r2SCAN gives amorphous Al2O3 between (110)-oriented molybdenum electrodes (interface ID: 2) (remark: one small model of the interface; the same calculation in HSE06 failed its lab check on electron barriers) a hole barrier Φh (EF to oxide VBM) of 2.99 eV. HSE06 gives substitutional indium (InC) in cubic diamond (carbon) (energetically preferred configuration in each charge state) a ΔE^f (q = -1, EF = Ev, hydrostatic, ΔV/V0 = -1.5%) of 726 meV, a ΔE^f (q = -1, EF = Ev, hydrostatic, ΔV/V0 = +1.5%) of -709 meV, a formation energy relative to the unstrained crystal at -2% biaxial strain in the (001) plane, most stable orientation, defect charge -1, Fermi energy at the valence band edge of 1565 meV, a formation energy relative to the unstrained crystal at +2% biaxial strain in the (001) plane, most stable orientation, defect charge -1, Fermi energy at the valence band edge of -1909 meV, a change in defect formation energy at -1% strain under uniaxial stress along [110] for charge state -1, most favorable orientation, Fermi level at the VBM of 364 meV and a change in defect formation energy at +1% strain under uniaxial stress along [110] for charge state -1, most favorable orientation, Fermi level at the VBM of -479 meV. r2SCAN+rVV10 gives the reaction N-H* + Ru(EtCp)(dmpd) → N-Ru(dmpd)* + EtCpH (Ru(EtCp)(dmpd) = (2,4-dimethylpentadienyl)(ethylcyclopentadienyl)ruthenium) at a full inhibitor layer of acetylacetone (enol) (bound by Hacac + NH2* → C5H7O2* + NH3; 3.4 per nm²), less one molecule per cell, on a-Si3N4 with an areal density of 4.3 per nm² for NH2 and 4.3 per nm² for NH (1.16 nm² of surface per supercell) (remark: not checked against measurements; a spectator ligand has slipped on or left its metal; crowded by its periodic images; its edge-sharing tetrahedra may be unusually reactive; one patch of a glass that a learned potential made; the slab has a lower form) an ETS − EIS, with the adsorbed state as initial state (IS) of 3.56 eV. unimolecular rate theory on r2SCAN-D4//PBE0-D3(BJ) predicts that gaseous Cu(P(CH3)3)Cp (10 Pa in 100 Pa N2) (remark: the same calculation in ωB97M-V missed its lab check on main-group rates) has an upper-limit log10 k_tot (k_tot in s⁻¹), single-step unimolecular dissociation, all channels, 100 °C of -17.1, an upper-limit log10 k_tot (k_tot in s⁻¹), single-step unimolecular dissociation, all channels, 200 °C of -9.5, an upper-limit log10 k_tot (k_tot in s⁻¹), single-step unimolecular dissociation, all channels, 300 °C of -4.5, an upper-limit log10 k_tot (k_tot in s⁻¹), single-step unimolecular dissociation, all channels, 400 °C of -1.1 and a lower bound on decomposition temperature T_dec, defined by a total one-step unimolecular rate of 0.01 s⁻¹ of 370 °C. r2SCAN+rVV10 predicts that rutile TiO2 with 2 Y for Ti and 1 Mo for Ti in 8 formula units (lowest arrangement found, stress-free, space group Imm2) (remark: not checked against measurements) has a CN_eff(Mo) of 3.9, a maximum molybdenum offset with respect to its site in the ideal structure of 0.44 Å, a mean distance between yttrium and its coordinating neighbours of 2.230 Å, a smallest nearest-neighbor distance around Y of 2.192 Å, a CN_eff(Y) of 5.9 and a maximum yttrium offset with respect to its site in the ideal structure of 0.22 Å. LAK on r2SCAN geometries gives a Ga atom (bonded to 5 O; 3.02 Å from the defect) at interstitial H (charge -1; as H on metal; nearest metals In at 1.8 Å, In at 1.9 Å, Ga at 2.8 Å, Ga at 3.0 Å and Ga at 3.7 Å) in amorphous In-Ga oxide (In:Ga = 3:1) (remark: such values missed their lab check; a learned potential made the glass; usually not the lowest form at this charge) a C_Q(⁷¹Ga) of 10.9 MHz. ωB97M-V/SMD//B3LYP-D4 gives the wet-etch step in which aqueous F⁻ breaks the Si-Ge bond of the SiGe cluster model SiH(GeH3)(SiH3)-GeH3 (microsolvated by 3 extra waters, 1 mol/L etchant, associative route) (remark: this method missed its lab check) a ΔE_elec of the reactant complex vs. separated reactants of -24.0 kJ mol⁻¹, a ΔE‡_el (separated reactants → TS1, Si-F bond formation) of -9.7 kJ mol⁻¹, an electronic energy of the first intermediate (adduct) relative to the separated reactants of -14.5 kJ mol⁻¹, a ΔE_elec of INT2 (bond broken, new group on the center) vs. separated reactants of 14.8 kJ mol⁻¹, an electronic energy of the third transition state relative to the separated reactants (Si-O forms and H transfer) of 44.5 kJ/mol and a ΔEel(separated reactants → product complex) of -68.2 kJ mol⁻¹. rev-vdW-DF2 predicts that BF* dissociation to B* and F* on the Ru(0001) surface (remark: not checked against measurements) has a reaction energy for separately adsorbed reactants and products of 1.33 eV. ωB97M-V//ωB97X-D3(BJ) predicts that the removal of one iodine atom from an isolated CH2FI molecule to leave CH2F (remark: not checked against measurements) has an energy required to break the bond at T = 0 K of 2.20 eV. r2SCAN+rVV10//rev-vdW-DF2 predicts that the reaction Al(CH3CH(CH2)CH3)2(CH3)* → Al(CH3CH(CH2)CH3)(CH3)* + CH3CH(CH2)CH3* on Al-terminated γ-TiAl(110) (remark: the same calculation in rev-vdW-DF2 missed its lab check; the slab's lower magnetic state isn't used) has an activation energy from the adsorbed reactant of 0.15 eV and an apparent activation energy relative to the gas-phase reactant of -1.23 eV. rev-vdW-DF2 with HSE06 band edges gives substitutional indium on the cerium site (InCe) in cubic cerium(IV) oxide (μi = μi(pure element) for every species) (remark: not checked against measurements) a defect formation enthalpy with the Fermi energy at midgap of 7.58 eV and a favoured charge state with the Fermi energy at the middle of the band gap of -1 e. ωB97M-V//ωB97X-D3(BJ) gives the reaction SnH2(PH3)⁺(g) → SnH(PH3)⁺(g) + H(g) (remark: not checked against measurements) a D(0 K) of 1.60 eV.